crystal & case & functional & remark & result \\
\hline
vitreous Zr2Al2O7 & one H2 molecule & rev-vdW-DF2 on r2SCAN+rVV10 geometries & not checked against measurements; a learned potential made the glass; for the intact gas, which may also react with the glass; in some cells one of the path's saddles is unconfirmed, so the barrier may be too low, or a lower path may be missing, or the gas reacts beyond the saddle, or the gas only turns or shifts at the saddle & permeation energy barrier ΔE_perm (top of the easiest pathway through the glass, with the free gas as zero), median value for 5 cells 2.33 eV; migration barrier from the lowest-energy site to the highest saddle point on the most favorable path through the glass, median across 5 simulation cells 2.04 eV \\
vitreous Y2O3 & one triplet O2 molecule, at one cell's bottleneck, in a ring of 4 Y and 4 O atoms, centred 1.74 Å from the nearest atom of the undisturbed glass, closest contact O to O 2.08 Å & PBE0-D3(BJ) on r2SCAN+rVV10 geometries & not checked against measurements; a learned potential made the glass; the search can miss sites where the gas takes an electron or reacts; for the intact gas, which may also react with the glass; the gas is partly an ion, which semilocal DFT favours; some of the gas's spin passes to the glass; the barrier is only a lower bound for its path & permeation barrier (highest point on the lowest-barrier path through the glass, relative to the free gas) 2.08 eV; overall diffusion barrier along the optimal minimum-energy path (MEP) through the glass, referenced to the lowest-energy site 1.56 eV \\
amorphous SiO2 with one OH group per six Si atoms (Si36O75H6 model) & one Cl2 molecule, at one cell's bottleneck, in a ring of 11 Si and 11 O atoms, centred 2.07 Å from the nearest atom of the undisturbed glass, closest contact Cl to O 2.68 Å & rev-vdW-DF2 on r2SCAN+rVV10 geometries & not checked against measurements; the glass is a bond-switching model; counted from a lower form of the glass; a lower path may be missing & permeation barrier (highest point on the lowest-barrier path through the glass, relative to the free gas) 2.16 eV; overall diffusion barrier along the optimal minimum-energy path (MEP) through the glass, referenced to the lowest-energy site 2.40 eV \\
vitreous MgAl2O4 & one Ne atom, at one cell's bottleneck, in a ring of 5 Al and 5 O atoms, centred 1.16 Å from the nearest atom of the undisturbed glass, closest contact Ne to Al 2.15 Å & rev-vdW-DF2 on r2SCAN+rVV10 geometries & not checked against measurements; a learned potential made the glass; bonds of the glass change & permeation barrier (highest point on the lowest-barrier path through the glass, relative to the free gas) 3.31 eV; overall diffusion barrier along the optimal minimum-energy path (MEP) through the glass, referenced to the lowest-energy site 2.72 eV \\
amorphous SiBCN with 8% H (modelled as Si28B24N54C8H10) & one NO molecule, at one cell's bottleneck, centred 1.73 Å from the nearest atom of the undisturbed glass, closest contact O to H 2.03 Å & PBE0-D3(BJ) on r2SCAN+rVV10 geometries & not checked against measurements; the glass is a bond-switching model; the search can miss sites where the gas takes an electron or reacts; for the intact gas, which may also react with the glass; what the saddle joins is unconfirmed; the barrier is only a lower bound for its path; the top is approximate, as no saddle converged & permeation barrier (highest point on the lowest-barrier path through the glass, relative to the free gas) 0.28 eV; overall diffusion barrier along the optimal minimum-energy path (MEP) through the glass, referenced to the lowest-energy site 0.69 eV \\
vitreous La2Si2O7 & one Ne atom, at one cell's bottleneck, in a ring of 3 La, 2 Si and 5 O atoms, centred 1.39 Å from the nearest atom of the undisturbed glass, closest contact Ne to O 2.40 Å & PBE0-D3(BJ) on r2SCAN+rVV10 geometries & not checked against measurements; a learned potential made the glass; bonds of the glass change; the energy may include a settling of the glass; the top is approximate, as no saddle converged & permeation barrier (highest point on the lowest-barrier path through the glass, relative to the free gas) 1.65 eV; overall diffusion barrier along the optimal minimum-energy path (MEP) through the glass, referenced to the lowest-energy site 1.49 eV \\
Si27C18O45H54 model of porous organosilicate glass (SiCOH) with two methyls for every three silicon atoms & one NO molecule, closest guest–host pair N···H at 2.72 Å, in one cell's bottleneck centred 2.6 Å from the nearest atom of the glass without the guest & r2SCAN+rVV10 & not checked against measurements; the glass is a bond-switching model; the search can miss sites where the gas takes an electron or reacts; the top is approximate, as no saddle converged & permeation barrier (highest point on the lowest-barrier path through the glass, relative to the free gas) -0.13 eV; overall diffusion barrier along the optimal minimum-energy path (MEP) through the glass, referenced to the lowest-energy site 0.14 eV; change in the permeation barrier due to zero-point motion 0.01 eV \\
amorphous GeS2 & one HF molecule, at one cell's bottleneck, centred 2.71 Å from the nearest atom of the undisturbed glass, closest contact H to S 2.42 Å & r2SCAN+rVV10 & not checked against measurements; a learned potential made the glass & permeation barrier (highest point on the lowest-barrier path through the glass, relative to the free gas) -0.13 eV; overall diffusion barrier along the optimal minimum-energy path (MEP) through the glass, referenced to the lowest-energy site 0.33 eV; change in the permeation barrier due to zero-point motion 0.03 eV \\
vitreous SnO2 & one He atom, at one cell's bottleneck, in a ring of 4 Sn and 4 O atoms, centred 1.56 Å from the nearest atom of the undisturbed glass, closest contacts He to O 1.96 Å and He to O 2.04 Å & r2SCAN on r2SCAN+rVV10 geometries & not checked against measurements; a learned potential made the glass & permeation barrier (highest point on the lowest-barrier path through the glass, relative to the free gas) 1.85 eV; overall diffusion barrier along the optimal minimum-energy path (MEP) through the glass, referenced to the lowest-energy site 1.51 eV \\
vitreous Na2Si2O5 & one triplet O2 molecule, at the bottleneck in one periodic cell, closest contact 2.21 Å between O of the gas and O of the glass, opening centred 0.59 Å from the nearest atom of the undisturbed structure & r2SCAN+rVV10 & not checked against measurements; a learned potential made the glass; bonds of the glass change; the search can miss sites where the gas takes an electron or reacts; a lower path may be missing & permeation barrier (highest point on the lowest-barrier path through the glass, relative to the free gas) 1.23 eV; overall diffusion barrier along the optimal minimum-energy path (MEP) through the glass, referenced to the lowest-energy site 1.25 eV; change in the permeation barrier due to zero-point motion 0.04 eV \\
vitreous Y2Si2O7 & one He atom, at one cell's bottleneck, in a ring of 3 Y and 3 O atoms, centred 1.88 Å from the nearest atom of the undisturbed glass, closest contact He to O 2.09 Å & r2SCAN+rVV10 & not checked against measurements; a learned potential made the glass; bonds of the glass change & permeation barrier (highest point on the lowest-barrier path through the glass, relative to the free gas) 1.22 eV; overall diffusion barrier along the optimal minimum-energy path (MEP) through the glass, referenced to the lowest-energy site 1.18 eV; change in the permeation barrier due to zero-point motion 0.08 eV \\
amorphous Si44O66 cell representing SiOₓ at x = 1.5 & one He atom, at one cell's bottleneck, in a ring of 7 Si and 6 O atoms, centred 2.16 Å from the nearest atom of the undisturbed glass, closest contact He to O 2.34 Å & r2SCAN on r2SCAN+rVV10 geometries & not checked against measurements; the glass is a bond-switching model & permeation barrier (highest point on the lowest-barrier path through the glass, relative to the free gas) 0.35 eV; overall diffusion barrier along the optimal minimum-energy path (MEP) through the glass, referenced to the lowest-energy site 0.36 eV \\
vitreous WO3 & one N2 molecule & rev-vdW-DF2 on r2SCAN+rVV10 geometries & not checked against measurements; a learned potential made the glass; its cells are open ones, with large voids; in some cells the gas only turns or shifts at the saddle, or a lower path may be missing, or the top is approximate, as no saddle converged, or what the saddle joins is unconfirmed, or the barrier is only a lower bound for its path & permeation energy barrier ΔE_perm (top of the easiest pathway through the glass, with the free gas as zero), median value for 3 cells -0.13 eV \\
vitreous Al3O3N & one Kr atom, at one cell's bottleneck, in a ring of 6 Al, 3 N and 3 O atoms, centred 1.59 Å from the nearest atom of the undisturbed glass, closest contact Kr to Al 2.43 Å & r2SCAN on r2SCAN+rVV10 geometries & not checked against measurements; a learned potential made the glass; bonds of the glass change; one of the path's saddles is unconfirmed, so the barrier may be too low; a lower path may be missing & permeation barrier (highest point on the lowest-barrier path through the glass, relative to the free gas) 7.03 eV; overall diffusion barrier along the optimal minimum-energy path (MEP) through the glass, referenced to the lowest-energy site 5.07 eV \\
vitreous GeO2 & one Ar atom, at one cell's bottleneck, in a ring of 7 Ge and 7 O atoms, centred 2.11 Å from the nearest atom of the undisturbed glass, closest contact Ar to O 2.73 Å & r2SCAN on r2SCAN+rVV10 geometries & not checked against measurements; a learned potential made the glass & permeation barrier (highest point on the lowest-barrier path through the glass, relative to the free gas) 0.98 eV; overall diffusion barrier along the optimal minimum-energy path (MEP) through the glass, referenced to the lowest-energy site 1.00 eV \\
amorphous organosilicate dielectric (SiCOH) containing one -CH3 group per silicon atom (simulated as Si22C22O33H66) & one Cl2 molecule, closest guest–host pair Cl···H at 2.53 Å, in one cell's bottleneck centred 1.33 Å from the nearest atom of the glass without the guest & rev-vdW-DF2 on r2SCAN+rVV10 geometries & not checked against measurements; the glass is a bond-switching model; for the intact gas, which may also react with the glass; a lower path may be missing & permeation barrier (highest point on the lowest-barrier path through the glass, relative to the free gas) 0.61 eV; overall diffusion barrier along the optimal minimum-energy path (MEP) through the glass, referenced to the lowest-energy site 0.93 eV \\
vitreous ZrSiO4 & one Ar atom, at one cell's bottleneck, in a ring of 3 Zr, 3 Si and 6 O atoms, centred 0.77 Å from the nearest atom of the undisturbed glass, closest contact Ar to O 2.54 Å & PBE0-D3(BJ) on r2SCAN+rVV10 geometries & not checked against measurements; a learned potential made the glass; bonds of the glass change & permeation barrier (highest point on the lowest-barrier path through the glass, relative to the free gas) 3.80 eV; overall diffusion barrier along the optimal minimum-energy path (MEP) through the glass, referenced to the lowest-energy site 3.32 eV \\
amorphous GeSe2 & one Xe atom, at one cell's bottleneck, centred 2.17 Å from the nearest atom of the undisturbed glass, closest contact Xe to Se 3.50 Å & r2SCAN on r2SCAN+rVV10 geometries & not checked against measurements; a learned potential made the glass; the top is approximate, as no saddle converged & permeation barrier (highest point on the lowest-barrier path through the glass, relative to the free gas) 1.29 eV; overall diffusion barrier along the optimal minimum-energy path (MEP) through the glass, referenced to the lowest-energy site 1.27 eV \\
SiO2 (amorphous, low density) & one NO molecule, at one cell's bottleneck, in a ring of 9 Si and 9 O atoms, centred 2.59 Å from the nearest atom of the undisturbed glass, closest contact O to O 2.72 Å & r2SCAN+rVV10 & not checked against measurements; the glass is a bond-switching model; the search can miss sites where the gas takes an electron or reacts & permeation barrier (highest point on the lowest-barrier path through the glass, relative to the free gas) -0.14 eV; overall diffusion barrier along the optimal minimum-energy path (MEP) through the glass, referenced to the lowest-energy site 0.14 eV; change in the permeation barrier due to zero-point motion 0.02 eV \\
vitreous In2O3 & one H2 molecule & rev-vdW-DF2 on r2SCAN+rVV10 geometries & not checked against measurements; a learned potential made the glass; for the intact gas, which may also react with the glass; in some cells a lower path may be missing, or the barrier is only a lower bound for its path & permeation energy barrier ΔE_perm (top of the easiest pathway through the glass, with the free gas as zero), median value for 5 cells 2.07 eV; migration barrier from the lowest-energy site to the highest saddle point on the most favorable path through the glass, median across 5 simulation cells 1.82 eV \\
vitreous Hf2Si2O5N2 & one H2 molecule, at one cell's bottleneck, in a ring of 3 Hf, 2 Si, 2 N and 3 O atoms, centred 1.61 Å from the nearest atom of the undisturbed glass, closest contact H to O 1.75 Å & PBE0-D3(BJ) on r2SCAN+rVV10 geometries & not checked against measurements; a learned potential made the glass & permeation barrier (highest point on the lowest-barrier path through the glass, relative to the free gas) 0.97 eV; overall diffusion barrier along the optimal minimum-energy path (MEP) through the glass, referenced to the lowest-energy site 1.12 eV \\
fluorosilicate glass (SiOF) with 7% F (modelled as Si36F8O68) & one HCl molecule, at one cell's bottleneck, in a ring of 10 Si and 10 O atoms, centred 1.74 Å from the nearest atom of the undisturbed glass, closest contact H to O 1.82 Å & r2SCAN on r2SCAN+rVV10 geometries & not checked against measurements; the glass is a bond-switching model & permeation barrier (highest point on the lowest-barrier path through the glass, relative to the free gas) 1.28 eV; overall diffusion barrier along the optimal minimum-energy path (MEP) through the glass, referenced to the lowest-energy site 1.44 eV \\
vitreous Si4O5N2 & one NH3 molecule, at one cell's bottleneck, in a ring of 8 Si, 3 N and 5 O atoms, centred 2.03 Å from the nearest atom of the undisturbed glass, closest contact H to O 1.94 Å & PBE0-D3(BJ) on r2SCAN+rVV10 geometries & not checked against measurements; a learned potential made the glass; a lower path may be missing & permeation barrier (highest point on the lowest-barrier path through the glass, relative to the free gas) 1.47 eV; overall diffusion barrier along the optimal minimum-energy path (MEP) through the glass, referenced to the lowest-energy site 2.31 eV \\
vitreous As2Se3 & one HF molecule, closest guest–host pair H···Se at 2.60 Å, in one cell's bottleneck centred 2.19 Å from the nearest atom of the glass without the guest & PBE0-D3(BJ) on r2SCAN+rVV10 geometries & not checked against measurements; a learned potential made the glass; the gas only turns or shifts at the saddle; a lower path may be missing & permeation barrier (highest point on the lowest-barrier path through the glass, relative to the free gas) 0.09 eV; overall diffusion barrier along the optimal minimum-energy path (MEP) through the glass, referenced to the lowest-energy site 0.54 eV \\
vitreous HfAl2O5 & one N2 molecule, at one cell's bottleneck, in a ring of 4 Al, 1 Hf and 5 O atoms, centred 1.92 Å from the nearest atom of the undisturbed glass, closest contact N to Hf 2.29 Å & r2SCAN on r2SCAN+rVV10 geometries & not checked against measurements; a learned potential made the glass; for the intact gas, which may also react with the glass & permeation barrier (highest point on the lowest-barrier path through the glass, relative to the free gas) 4.55 eV \\
vitreous TiSi2O6 & one H2O molecule, at one cell's bottleneck, in a ring of 4 Ti, 5 Si and 9 O atoms, centred 1.92 Å from the nearest atom of the undisturbed glass, closest contact H to O 2.21 Å & r2SCAN+rVV10 & not checked against measurements; a learned potential made the glass; a lower path may be missing & permeation barrier (highest point on the lowest-barrier path through the glass, relative to the free gas) -0.10 eV; overall diffusion barrier along the optimal minimum-energy path (MEP) through the glass, referenced to the lowest-energy site 1.34 eV; change in the permeation barrier due to zero-point motion 0.11 eV \\
vitreous MgSiO3 & one Kr atom, at one cell's bottleneck, in a ring of 2 Mg, 3 Si and 5 O atoms, centred 1.69 Å from the nearest atom of the undisturbed glass, closest contact Kr to O 2.57 Å & r2SCAN on r2SCAN+rVV10 geometries & not checked against measurements; a learned potential made the glass; bonds of the glass change; counted from a lower form of the glass & permeation barrier (highest point on the lowest-barrier path through the glass, relative to the free gas) 4.47 eV; overall diffusion barrier along the optimal minimum-energy path (MEP) through the glass, referenced to the lowest-energy site 4.12 eV \\
a-Si:H supercell of composition H12Si108 (hydrogen atomic fraction 10%) & one Xe atom, at one cell's bottleneck, in a ring of 16 Si atoms, centred 1.33 Å from the nearest atom of the undisturbed glass, closest contact Xe to H 2.43 Å & rev-vdW-DF2 on r2SCAN+rVV10 geometries & not checked against measurements; a learned potential made the glass & permeation barrier (highest point on the lowest-barrier path through the glass, relative to the free gas) 2.98 eV; overall diffusion barrier along the optimal minimum-energy path (MEP) through the glass, referenced to the lowest-energy site 2.42 eV \\
vitreous Ta2O5 & one triplet O2 molecule, at one cell's bottleneck, in a ring of 6 Ta and 6 O atoms, centred 1.72 Å from the nearest atom of the undisturbed glass, closest contact O to O 2.51 Å & PBE0-D3(BJ) on r2SCAN+rVV10 geometries & not checked against measurements; a learned potential made the glass; the search can miss sites where the gas takes an electron or reacts & permeation barrier (highest point on the lowest-barrier path through the glass, relative to the free gas) 1.08 eV; overall diffusion barrier along the optimal minimum-energy path (MEP) through the glass, referenced to the lowest-energy site 1.14 eV \\
vitreous CaMgSi2O6 & one Ar atom, at one cell's bottleneck, in a ring of 2 Ca, 3 Si and 5 O atoms, centred 1.09 Å from the nearest atom of the undisturbed glass, closest contact Ar to O 2.67 Å & r2SCAN+rVV10 & not checked against measurements; a learned potential made the glass; bonds of the glass change; a lower path may be missing & permeation barrier (highest point on the lowest-barrier path through the glass, relative to the free gas) 3.48 eV; overall diffusion barrier along the optimal minimum-energy path (MEP) through the glass, referenced to the lowest-energy site 2.76 eV; change in the permeation barrier due to zero-point motion 0.03 eV \\
vitreous GeSe & one Ar atom & PBE0-D3(BJ) on r2SCAN+rVV10 geometries & not checked against measurements; a learned potential made the glass; in some cells the top is approximate, as no saddle converged, or what the saddle joins is unconfirmed, or the barrier is only a lower bound for its path, or a lower path may be missing & permeation energy barrier ΔE_perm (top of the easiest pathway through the glass, with the free gas as zero), median value for 5 cells 1.50 eV; migration barrier from the lowest-energy site to the highest saddle point on the most favorable path through the glass, median across 5 simulation cells 1.46 eV \\
amorphous Nb2O5 & one H2O molecule, at one cell's bottleneck, centred 1.68 Å from the nearest atom of the undisturbed glass, closest contact H to O 1.69 Å & rev-vdW-DF2 on r2SCAN+rVV10 geometries & not checked against measurements; a learned potential made the glass; bonds of the glass change; for the intact gas, which may also react with the glass; what the saddle joins is unconfirmed; the barrier is only a lower bound for its path; one of the path's saddles is unconfirmed, so the barrier may be too low; a lower path may be missing & permeation barrier (highest point on the lowest-barrier path through the glass, relative to the free gas) 0.83 eV \\